formula  symmetry  theory  remark  ΔE_mix vs. Pmmn CaZnO2 and Pmmn CaZnS2 [meV/atom]
Ca2Zn2S3O  No. 25  r2SCAN+rVV10  doubtful: it includes the strain energy of another functional's geometry  113.0